DFT results

NiAuSn₆ in C2/m, monoclinic, (110) slab, 9.9 Å film by optPBE-vdW (remark: doubtful: it includes the strain energy of another functional's geometry) → surface energy σ 0.59 J/m2
AlBN₂ in Pc, monoclinic by HSE06 → cell length a 3.126 Å, unit-cell parameter b 5.571 Å, length of lattice vector c 4.740 Å, density 3.056 g/cm^3, mean nearest-neighbour distance 1.562 Å, lattice angle β of the conventional cell 120.0 deg
Li2O in P42/mnm, (001) surface, 9.2 Å film by r²SCAN+D4 (remark: doubtful: it includes the strain energy of another functional's geometry) → surface energy σ 1.38 J/m2
CdHg₂SeTe₂ in Imm2, orthorhombic by MGGAC → computed largest energy gap near the Fermi level 0.698 eV, computed electronic gap between occupied and empty levels 0.698 eV
Ti₆Cr₂C₃N₅ in P1, triclinic, neutral vacancy on the Ti sublattice (V_Ti) (site 1 of 6), 32-atom cell, from the pure elements by HSE06 (remark: doubtful: it includes the strain energy of another functional's geometry) → formation energy E_f 5.58 eV
Fe3Al in I4/mmm by r2SCAN → net magnetization 1.74 μ_B/atom [experimental value: Fe3Al (Fm-3m): saturation moment per atom = 1.3 μB]
ordered W₀.₄Mo₀.₆Se₂ in Cm, monoclinic by PET-OMAD-S+D3(BJ) (machine-learned potential) → mean atomic volume 18.7 A^3/atom
Ag₂RhCl₆ in R3̄, rhombohedral, 2D sheet, 2 layers by HSE06+D3(BJ) → WF 7.61 eV
Hf₆CuAs₂ in P6̄2m, hexagonal, (101̄0) slab, 12.7 Å film by HSE06 (remark: doubtful: it includes the strain energy of another functional's geometry) → surface energy σ 1.83 J/m2
BaCaSi in Pnma, (010) surface, 5.0 Å film by HSE06 → computed Eg (direct) 0.197 eV
SrRhAl₄Si₂ in P4/mmm, tetragonal by PBEsol → electronic DOS in a window of about ±0.4 eV centered on the Fermi energy 0.243 states/eV per atom
Ta2W2S3Se5 in P3m1 by r²SCAN+rVV10 → cell length a 3.326 Å, length of lattice vector c 25.57 Å